At the GGA-PBEsol level, NiBa2Ge (space group #160) shows a lowest zone-center optical phonon frequency (negative if imaginary) of 58.32 cm-1. According to SG4, the (100) face of Ir4Ru5 (space group #139) (t_film = 16.1 Å) has a DOS near E_F (about ±0.2 eV) of 1.128 states/eV per atom. At the GGA-PBEsol level, In4SbTe3 (space group #139) shows a DOS near E_F (about ±0.2 eV) of 0.346 states/eV per atom. At the HSE level, the (110) face of ordered Mg0.8Zn0.2In (space group #123) (t_film = 4.5 Å) shows a calculated E_g of 0.00 eV. According to mBEEF, the neutral S self-interstitial in ordered SnS1.25Te0.75 (space group #156) (36-atom host supercell) has a DOS near E_F (about ±0.4 eV) of 0.223 states/eV per atom. At the GGA-PBEsol level, the (10-11) surface of YbHg2 (space group P6/mmm) (10.6 Å film) shows a calculated E_g of 0.00 eV. According to r²SCAN, NiTiGe (space group #129) has a lattice parameter a of 3.664 Å and a c-axis length of 6.223 Å. According to r²SCAN, Sn4Rh (space group #142) has an enthalpy of formation of -0.21 eV atom⁻¹. According to HSE, a neutral Mg-on-W antisite defect in Pd6WMg (space group #123) (32-atom host supercell) has a DOS near E_F (about ±0.4 eV) of 0.316 states/eV per atom. At the HSE level, a (001) surface slab of ordered Sc0.6Ga0.4N (~8 Å thick ({110} of the parent cubic lattice), outermost N replaced by As) (remark: doubtful: this k-mesh is coarse for a metal) shows a vacuum work function of 4.48 eV. According to GGA-PBEsol, the (110) face of Ga5CuCo4 (space group #123) (t_film = 6.0 Å) has a DOS near E_F (about ±0.2 eV) of 0.786 states/eV per atom, a degree of spin polarisation around E_F of -16.75 % and a maximum spin magnetic moment on a single atom of 0.313 μB. According to GGA-PBEsol, ZnSc3C (space group #63) has an enthalpy of formation of -0.41 eV atom⁻¹. At the HSE level, a neutral S-on-Cu antisite in KCuS (space group P63/mmc) (24-atom cell) shows a calculated highest occupied to lowest unoccupied eigenvalue gap of 0.000 eV. According to LDA, a neutral missing Te atom (next to 2 Sn, 1 Te and 1 Ti) in Sn3TiS4Te4 (space group #12) (36-atom host supercell) has a DOS near E_F (about ±0.4 eV) of 0.354 states/eV per atom. According to PET-MAD-S 1.6 (machine-learned potential), HgRbF2Br (space group #11) has a lowest zone-center optical phonon frequency (negative if imaginary) of 39.24 cm-1. At the r²SCAN level, P at the N position in gamma′-Co4N (site fraction 1/8) shows a lattice parameter a of 3.729 Å, an average nearest-neighbor distance at the 6-coordinate dopant site of 2.137 Å and a change in average atomic volume of 1.925 %. At the PBEsol+DMFT level, Y10FeNiTe8 (space group P4/m) shows a largest long-lived d-shell local moment in the paramagnetic state of 0.337 μB, a largest unscreened (instantaneous) d-shell local moment of 1.730 μB and an effective mass enhancement of 1.041. According to r2SCAN+D3(BJ), Se at the Ta position in wolframite-type TaScO4 (site fraction 1/4) has a calculated largest eigenvalue gap in the neighborhood of the Fermi level of 2.432 eV and a calculated highest occupied to lowest unoccupied eigenvalue gap of 0.499 eV. At the HISS level, the (100) face of SnNi2Hf2 (space group #136) (t_film = 3.5 Å) shows a vacuum work function of 3.91 eV. According to GGA-PBEsol, the (001) face of Bi2Ir (space group #12) (t_film = 17.5 Å) has a DOS near E_F (about ±0.2 eV) of 0.545 states/eV per atom. According to r2SCAN+rVV10, Au at the Cu position in CuPt6W (space group #123) (site fraction 1/4) has a DOS near E_F (about ±0.4 eV) of 0.671 states/eV per atom. According to GGA-PBEsol, the (100) face of FeB (space group #63) (t_film = 7.1 Å) has a mean distance to the closest neighbouring atom of 1.934 Å, a vertical distance between the film's topmost and bottommost nuclei of 5.579 Å and a smallest interatomic separation of 1.759 Å. At the HSE level, Sr3NiPtO6 (space group R-3c) shows a calculated largest eigenvalue gap in the neighborhood of the Fermi level of 4.203 eV, a calculated highest occupied to lowest unoccupied eigenvalue gap of 4.203 eV and a maximum spin magnetic moment on a single atom of 1.740 μB. At the r²SCAN level, Al4Pt2Ir (space group #12) shows a DOS near E_F (about ±0.4 eV) of 0.129 states/eV per atom. According to DD-r2SCANH, IrAsTe (space group #198) has a calculated largest eigenvalue gap in the neighborhood of the Fermi level of 1.349 eV and a calculated highest occupied to lowest unoccupied eigenvalue gap of 1.349 eV. At the r²SCAN level, a neutral missing Zn atom (4-fold site) in Ga5Zn3Sr2 (space group #115) (30-atom host supercell) shows a DOS near E_F (about ±0.4 eV) of 0.325 states/eV per atom. At the HSEsol level, In3Al2N3P2 (space group Cm) shows a calculated minimum direct energy gap of 0.430 eV. According to HSE, the (100) face of Al8In (space group #139) (t_film = 17.6 Å) has a calculated E_g of 0.00 eV. According to GGA-PBEsol, W at the Ti position (site 1 of 5) in Ta3Ti5N4 (space group #99) (site fraction 1/20) has a substitutional energy of 0.19 eV. According to HSE, a neutral missing Se atom (site 1 of 2) in a sheet of Zr3Se4Te2 (27-atom host supercell) has a VBM depth below vacuum of 4.88 eV. According to r2SCAN+D4, the (11-20) face of GaIn3PAs3 (space group #156) (t_film = 8.4 Å) has a VBM depth below vacuum of 5.41 eV. At the LDA level, a neutral missing Sn atom (next to 1 Ge and 3 Sn) in ordered Sn0.5Ge0.25Si0.25 (space group #186) (32-atom host supercell) shows a DOS near E_F (about ±0.4 eV) of 0.284 states/eV per atom.